The band of the O-H stretch of weakly hydrogen-bonded OH bonded to Si (one mode per cell) at the reacting site after the step O-SiMe3* + AlMe2(OiPr) → O-AlMe(OiPr)* + SiMe4 (earlier: SiMe3(NMe2) binds at O-H and loses NMe2 as HNMe2) on α-cristobalite SiO2(101) with 4.9 single silanols per nm² (1.6 nm² cell) was studied in r2SCAN+rVV10 (remark: the product may have lower forms), where its avg. bond length (stretching bonds) equals 0.971 Å, its k_∥ (Cartesian, interatomic, along the bond) equals 46.0 eV/Å² and its length of the H···O hydrogen bond equals 2.25 Å. Within r2SCAN+rVV10, the band of the antisymmetric Si-Cl stretch of Cl bonded to Si (one mode per cell) at the reacting site after the step SiHCl3(g) → SiHCl2* + Cl* (at the two atoms of one dimer (bare Si and bare Si)) on otherwise Cl-terminated Si(001)-2×1 (supercell cross-section 2.4 nm²) (remark: the product may have lower forms) is found to have an avg. bond length (stretching bonds) of 2.036 Å and a k_∥ (Cartesian, interatomic, along the bond) of 15.8 eV/Å². The band of the antisymmetric N-H stretch of weakly hydrogen-bonded NH2 bonded to Si (3 modes per cell) at the reacting site before the step N-H* + RuCp2 → N-Ru(C5H5)* + CpH on β-Si3N4(0001) with surface densities of 6.0 nm⁻² for NH2 and 6.0 nm⁻² for NH (supercell cross-section 1.5 nm²) was studied in r2SCAN+rVV10, where its avg. bond length (stretching bonds) equals 1.011 Å, its k_∥ (Cartesian, interatomic, along the bond) equals 41.8 eV/Å² and its length of the H···N hydrogen bond equals 2.24 Å. The band of the O-H stretch of hydrogen-bonded OH bonded to two Al (one mode per cell) at the reacting site before the step O-H* + O-SiMe2(NMe2)* → (O)2SiMe2* + HNMe2 (earlier: SiMe2(NMe2)2 binds at O-H and loses NMe2 as HNMe2) on hydroxylated α-Al2O3(0001) with a bridging OH density of 15.3 nm⁻² (supercell cross-section 1.4 nm²) was studied in rev-vdW-DF2, where its avg. bond length (stretching bonds) equals 1.003 Å.